Simulation summary

* orthorhombic In5Bi2Te in Fmm2: r²SCAN+SOC density of states within about 0.4 eV of the Fermi level 0.417 states/eV per atom
* tetragonal CaSn2Sb in P4/mmm, neutral missing Sn atom (V_{Sn}), 32-atom cell: r²SCAN+SOC density of states within about 0.4 eV of the Fermi level 0.467 states/eV per atom
* tetragonal BaMgAg in I4/mmm, neutral missing Mg atom (V_{Mg}), 30-atom cell: MGGAC density of states within about 0.4 eV of the Fermi level 0.748 states/eV per atom
* monoclinic Ba5LaO6 in C2/m, neutral missing O atom (V_{O}) (site 2 of 2), 36-atom cell: DFT (PBEsol) density of states within about 0.4 eV of the Fermi level 0.285 states/eV per atom
* C54 TiSi2, Ce replacing Ti (Ce_{Ti}), 1 in 12: DFT (r2SCAN) density of states within about 0.4 eV of the Fermi level 0.447 states/eV per atom
* hexagonal Mo2AlN in P63/mmc, P replacing N (P_{N}), 25% P: DFT-LDA density of states within about 0.4 eV of the Fermi level 0.665 states/eV per atom
* monoclinic In2Se in C2/m, Pb replacing In (Pb_{In}) (next to 4 In and 2 Se), 1 in 16: HSE03 density of states within about 0.4 eV of the Fermi level 0.207 states/eV per atom
* monoclinic TiTaO4 in P21/c, neutral missing O atom (V_{O}) (next to 1 Ta and 2 Ti), 36-atom cell: hybrid DFT (HSE06) density of states within about 0.4 eV of the Fermi level 0.024 states/eV per atom, spin polarisation near the Fermi level 36.57 %, net spin moment of the cell 4 μB, largest spin moment on one atom 0.749 μB
* monoclinic Mn6N in C2/m: DFT-LDA density of states within about 0.4 eV of the Fermi level 1.183 states/eV per atom
* RhCu2Al3 in P4/mmm, Ge substituting for Al (next to 6 Al, 4 Cu and 4 Rh), 1 in 12: DFT (r2SCAN) density of states within about 0.4 eV of the Fermi level 0.327 states/eV per atom
* GdIr2 in Fd-3m, Hf substituting for Gd, 1 in 8: r²SCAN+SOC density of states within about 0.4 eV of the Fermi level 0.710 states/eV per atom, net spin moment of the cell 49.08 μB, largest spin moment on one atom 6.807 μB, largest orbital moment on one atom, in size 0.043 μB
* tetragonal NiAl8 in I4/mmm, neutral missing Al atom (V_{Al}) (next to 10 Al and 2 Ni), 27-atom cell: DFT (PBEsol) (remark: doubtful) density of states within about 0.4 eV of the Fermi level 0.462 states/eV per atom